DFT results

## surface-hydroxylated m-HfO2(-111) (2.3 OH_t and 2.3 OH_br per nm²), S atom (bonded to 2 O, and to O of the surface) of intact adsorbed SO2, areal coverage of 0.76 per square nanometer
r²SCAN on r²SCAN+rVV10 geometries results
remark: less sure, as electrons probably drifted into a level that the hole pulls down
Bader charge on S in the core-hole state, including the charge of the hole: 1.99 e
ΔN_Bader of the adsorbate (core-hole state minus ground state, overestimates charge transfer): 0.61

## α-quartz SiO2(10-10) with 7.6 vicinal silanols per nm², etch step (*O)3Si(OH) + H2O(g) → (*O)2Si(OH)2 + *OH (H2O breaking the Si-O back bond), lateral cell size: 1.31 nm²
r²SCAN+rVV10 results
remark: this method missed its lab check on barriers
E(TS) − E(adsorbed reactants): 2.01 eV
transition-state energy relative to the separated reactants: 1.35 eV
reverse barrier: 1.32 eV